DFT results

zinc-blende GeSi, O_i center, ordered model, neutral, 1e20 defects/cm³ by r2SCAN + T-matrix and Boltzmann transport (remark: this method missed its lab check; the real, disordered material conducts heat much less well; rough, as an atom is too loosely held to be harmonic) => lattice contribution to the thermal conductivity at 200 K 87.8 W/(m K), lattice contribution to the thermal conductivity at 400 K 51.7 W/(m K), lattice contribution to the thermal conductivity at 600 K 38.0 W/(m K)
layered hexagonal (held flat) GaN with La on 4.17% of the cation sites, stress-free, one quasi-random Ga46La2N48 cell by DFT-LDA (remark: not checked against measurements) => lattice parameter a 3.318 angstrom, c 4.711 angstrom
free-standing HfO2(111) (cubic P-43m parent phase, thickness of 2 cation layers), bare by one-shot HSE06 on r2SCAN+rVV10 orbitals and geometries (remark: not checked against measurements; the film left that phase as it relaxed, and what it became depends on the search; the k-mesh can miss a band edge) => average ionization potential of the two surfaces 7.92 eV, χ (mean of both faces) 1.63 eV, theoretical energy band gap (counting any surface states) 6.28 eV
AlN, Pb_Al center, charge +1, no free-carrier scattering, 1e20 defects/cm³, averaged over directions by r2SCAN + T-matrix and Boltzmann transport (remark: this method missed its lab check on dopants that give free carriers; the defect's scattering is probably a little low) => loss of lattice thermal conductivity (LTC) at 300 K 66 %, increase in thermal resistivity at 300 K 5.7 m K/kW
polar orthorhombic (Pca21) Hf0.5Zr0.5O2 with Mg on 3.12% of the cation sites and compensating vacancies on 1.56% of the O sites, (001) film at +2% biaxial strain, one quasi-random Zr16Hf15MgO63 cell by r2SCAN+rVV10 => mean BEC of Mg 2.24 e, mean BEC of Hf 5.21 e, mean BEC of Zr 5.29 e, mean BEC of O -2.62 e
phosphorus substituted for silicon at the (114)[1-10] symmetrical tilt grain boundary in C11b-structured WSi2, substituting for Si 1.9 Å from the boundary plane, one solute atom per 0.82 nm² by r²SCAN (remark: not checked against measurements) => solute binding energy relative to a substitutional site in bulk WSi2, negative if bound -0.54 eV
junction of amorphous HfO2 and amorphous SiO2 between TiN(001) slabs with its oxygen content raised by 1.7 atoms per square nanometer, O atom (bonded to 3 Hf at 2.07 to 2.19 Å; 4.3 Å into the amorphous HfO2 from the electrode's outer plane) in a stack by PBEsol ΔSCF on r2SCAN geometries (remark: atoms' shifts narrowly missed their lab check; one small model of the interface; the oxide's binding energies are probably too high) => O 1s binding energy relative to the Fermi level, calibrated to one measured line 531.39 eV
gaseous GaCl3(NHMe2)⁺, doublet, in loosely held pieces, cation of: trichloro(dimethylamine)gallium by ωB97X-D3(BJ) => stockholder (Hirshfeld) charge on Ga 0.56 e, minimum Hirshfeld charge on a single Cl atom -0.16 e, Hirshfeld charge of the most positive chlorine atom -0.10 e, unpaired spin population on gallium from Hirshfeld analysis 0.00, minimum Hirshfeld spin population on any Cl atom 0.00, highest chlorine atomic spin population (Hirshfeld) 0.01
polar orthorhombic (Pca21) ZrO2 with Mg on 9.38% of the cation sites and compensating vacancies on 4.69% of the O sites, stress-free, one quasi-random Zr29Mg3O61 cell by r2SCAN+rVV10 (remark: a more distorted form of the stress-free polar phase is lower) => mean BEC of Mg 2.27 e, mean BEC of Zr 5.28 e, mean BEC of O -2.62 e
the reaction Mo(CO)2(NO)* → Mo(CO)2* + NO* on Mo(321) by harmonic transition-state theory on optB88-vdW//rev-vdW-DF2 (remark: the same calculation in rev-vdW-DF2 missed its lab check on barriers; the saddle has no imaginary mode on a rigid slab) => log10 of the forward rate coefficient in s⁻¹ at 200 °C 5.3, log10 of the forward rate coefficient in s⁻¹ at 300 °C 6.6, log10 of the forward rate coefficient in s⁻¹ at 400 °C 7.5, log10(k_rev/s⁻¹) at 300 °C, per site at unit coverages 6.7
a-TiO2 with an OH site density of 4.1 sites/nm², tricarbonyl(trimethylenemethane)ruthenium adsorbed on a full inhibitor layer of bis(dimethylamino)dimethylsilane (bound by SiMe2(NMe2)2 + H* → SiC4H12N* + C2H7N; 2.0 per nm²), less one molecule per cell,, 1.46 nm² cell by r2SCAN+rVV10 (remark: not checked against measurements; one patch of a glass that a learned potential made) => E_ads of the molecule (negative = bound) -0.78 eV
TiN (Fm-3m, no. 225), H_i center, under 1 bar of H2, if no compound forms by PBEsol on rescaled r2SCAN geometries (remark: not checked against measurements) => common logarithm of the equilibrium H-to-host atom ratio in solid solution at 100 °C -34.5, common logarithm of the equilibrium H-to-host atom ratio in solid solution at 400 °C -20.7, common logarithm of the equilibrium H-to-host atom ratio in solid solution at 800 °C -14.2